- Co1 Ni2 Pd1 (100) surface [I-4m2], slab thickness = 7.1 Å: rMS-RPBEl total magnetic moment per atom 0.98 μB per atom